Simulation summary

According to PW91, TiNi$_2$Al [Fm-3m] has a density of states within about 0.2 eV of the Fermi level of 0.868 states/eV per atom and a mean Fermi velocity of 3.071 10⁵ m/s.

According to DFT-PBE, antiperovskite Fe$_3$RhN (ε$_{biax}$ = -1% in the (001) plane) (remark: doubtful) has a density of states within about 0.2 eV of the Fermi level of 0.809 states/eV per atom and a spin polarisation near the Fermi level of -48.32 %.

According to DFT (LDA), cubic perovskite CaMoO$_3$ (remark: doubtful) has a density of states within about 0.2 eV of the Fermi level of 0.340 states/eV per atom.

According to DFT-r2SCAN, CdNdPd [P-62m] has a density of states within about 0.2 eV of the Fermi level of 1.308 states/eV per atom, a spin polarisation near the Fermi level of 56.20 % and a largest spin moment on one atom of 3.397 μB.

At the DFT-PBEsol level, MnFeNi2 [I-4m2] (+2.4% biaxial strain in the (001) plane) (remark: not the ground state) shows a density of states within about 0.2 eV of the Fermi level of 0.946 states/eV per atom, a mean Fermi velocity of 2.255 10⁵ m/s, a spin polarisation near the Fermi level of -19.12 %, a largest spin moment on one atom of 3.106 μB, an energy relative to the unstrained cell of 7.570 meV/atom and a mean in-plane stress, positive in tension of 4.192 GPa.

According to WC, rock-salt ZrN has a density of states within about 0.2 eV of the Fermi level of 0.332 states/eV per atom and a mean Fermi velocity of 10.22 10⁵ m/s.

At the DFT-PBEsol level, Cu$_3$Sn [P6$_3$/mmc] (ε$_{biax}$ = -2% in the (0001) plane) shows a density of states within about 0.2 eV of the Fermi level of 0.251 states/eV per atom.

According to DFT-r2SCAN, AuIn$_2$ [P-3m1] has a density of states within about 0.2 eV of the Fermi level of 0.364 states/eV per atom, a mean Fermi velocity of 11.55 10⁵ m/s, a shear modulus (Hill average) of 10.48 GPa, a Young's modulus (Hill average) of 29.24 GPa, an elastic constant C11 of 50.05 GPa and an elastic constant C12 of 35.43 GPa.

According to r2SCAN+rVV10, SnC$_3$ [Imm2] has a density of states within about 0.2 eV of the Fermi level of 0.205 states/eV per atom.

According to DFT-PBE, Eu$_2$ZnSe$_3$ [I4/mmm] (remark: doubtful) has a density of states within about 0.2 eV of the Fermi level of 1.185 states/eV per atom and a spin polarisation near the Fermi level of 90.57 %.

At the AM05 level, Ti$_2$CN [R-3m] (ε$_{biax}$ = +1.5% in the (0001) plane) shows a density of states within about 0.2 eV of the Fermi level of 0.317 states/eV per atom and a mean Fermi velocity of 6.076 10⁵ m/s.

At the DFT-PBEsol level, SrTiZn$_4$Sb$_4$ [P2/m] shows a density of states within about 0.2 eV of the Fermi level of 0.469 states/eV per atom.

At the DFT-PBEsol level, a sheet of HfZrTaS6 shows a density of states within about 0.2 eV of the Fermi level of 0.330 states/eV per atom.

According to DFT-PBEsol, MoFeB [P-62m] (on the lattice of NbFeB) has a density of states within about 0.2 eV of the Fermi level of 0.649 states/eV per atom and a spin polarisation near the Fermi level of -3.70 %.

At the DFT-PBEsol level, VSe$_2$ [Imma] shows a density of states within about 0.2 eV of the Fermi level of 0.390 states/eV per atom, a spin polarisation near the Fermi level of 93.65 % and a largest spin moment on one atom of 1.035 μB.

At the DFT-PBEsol level, Hf2TaC3 [P-3m1] (on the lattice of Hf2ZrC3) shows a density of states within about 0.2 eV of the Fermi level of 0.240 states/eV per atom.

According to DFT-PBEsol, ThNi$_2$Ge$_2$ [I4/mmm] (under biaxial strain of +1.5% in the (001) plane, other dimensions fixed) has a density of states within about 0.2 eV of the Fermi level of 0.565 states/eV per atom, an energy relative to the unstrained cell of 7.686 meV/atom and a mean in-plane stress, positive in tension of 4.749 GPa.

At the DFT-PBEsol level, V3GeN [Cmcm] (at 10 GPa) shows a density of states within about 0.2 eV of the Fermi level of 0.704 states/eV per atom.

According to WC, SrHfPt$_2$Ga$_2$ [Imm2] (at 0.5 gigapascals) has a density of states within about 0.2 eV of the Fermi level of 0.585 states/eV per atom.

At the DFT (LDA) level, BaSrRu$_2$O$_6$ [Amm2] shows a density of states within about 0.2 eV of the Fermi level of 0.628 states/eV per atom.

At the optB86b-vdW level, HfTi$_3$N$_4$ [R-3m] (under uniaxial strain of -1% in the [0001] direction) shows a density of states within about 0.2 eV of the Fermi level of 0.392 states/eV per atom.

At the revTPSS level, KCuNbN$_2$ [P-4m2] (ε$_{biax}$ = -0.8% in the (100) plane) shows a density of states within about 0.2 eV of the Fermi level of 0.522 states/eV per atom.

According to DFT-PBEsol, LiCaGa [P-6m2] has a density of states within about 0.2 eV of the Fermi level of 0.841 states/eV per atom.

At the LDA (VWN) level, CuO [P4$_2$/mmc] (ε$_{biax}$ = -4.5% in the (001) plane) shows a density of states within about 0.2 eV of the Fermi level of 0.594 states/eV per atom and a mean Fermi velocity of 2.794 10⁵ m/s.